Simulation summary

We ran PBEsol on the (001) surface of α-Sr2CrO4 [I4/mmm] (6.4 Å film) and found that its WF is 2.64 eV. When the (112̄0) surface of rhombohedral ordered Sn₀.₂₅Si₀.₇₅ [R3m] (hydrogen-terminated film, 8.1 Å thick) is calculated with PBEsol, the conduction band minimum below the vacuum level is 3.57 eV. When a sheet of Fe2SeS is calculated with r2SCAN, the WF is 4.66 eV. We ran PET-OMat-S (machine-learned potential) on tetragonal CoPtNi [I4mm] and found that its ΔHf is -0.05 eV per atom.